DFT-PBE predicts that MgZn4S4Se in R3m has a lattice constant a of 3.915 Å, a lattice constant c of 48.38 Å, a density of 3.825 g/cm³, a mean distance to the nearest neighbour of 2.387 Å and a shortest distance between two atoms of 2.358 Å.
DFT-PBE predicts that Al substituting for Zn in MgZnO2 in R3m (under +3% of biaxial strain in the (0001) plane ({111} on the underlying cubic axes), 1 in 7) has a lattice constant a of 3.369 Å, a lattice constant c of 15.58 Å, a mean distance from the doped site to its 4 nearest neighbours of 1.826 Å and a change in volume per atom of -0.050 %.
DFT-r2SCAN gives Mg6CdO7 in R-3m a lattice constant a of 3.017 Å and a lattice constant c of 52.35 Å.
DFT-PBEsol predicts that a N-on-O substitution (site 3 of 6) in Ga3AlO6 in Cm (N doping level: 16.7%) has a lattice constant a of 12.40 Å, a lattice constant b of 2.999 Å, a lattice constant c of 5.825 Å, a mean distance from the doped site to its 4 nearest neighbours of 2.014 Å and a change in volume per atom of 2.323 %.
DFT-PBEsol predicts that Ga2AlP2As in P3m1 has a lattice constant a of 3.902 Å, a lattice constant c of 9.566 Å, a density of 3.993 g/cm³, a mean distance to the nearest neighbour of 2.373 Å and a shortest distance between two atoms of 2.356 Å.
DFT-PBEsol gives dihafnium sulfide (Hf2S) in P63/mmc a lattice constant a of 3.347 Å, a lattice constant c of 11.69 Å, a density of 11.39 g/cm³, a mean distance to the nearest neighbour of 2.599 Å and a shortest distance between two atoms of 2.599 Å. Measurements on it find a = 3.374, c = 11.788 Å (hexagonal) and a density of 11 g/cm³ (x-ray).
DFT-PBEsol gives a sheet of WReO4 a lattice constant a of 2.881 Å, a lattice constant b of 4.765 Å, a mean distance to the nearest neighbour of 2.037 Å, a height between the outermost atoms of 2.481 Å and a mean distance from Re to its 6 nearest neighbours of 2.054 Å.
DFT-PBE predicts that CoPtNiAl3 in C2/m has a lattice constant a of 8.162 Å, a lattice constant b of 6.239 Å and a lattice constant c of 6.445 Å.